First-principles data

crystal, space group, theory, remark, formation energy referenced to the Amm2 phases of SnSi3Ge4 and SnSi3C4 [meV per atom]
Sn2Si6Ge3C5, Imm2, PBEsol, doubtful: it includes the strain energy of another functional's geometry, 405.6